- Rb₂CoWTe₂O₁₂ [#12]: r2SCAN+U first-step weight loss due to O₂ release 0.9 %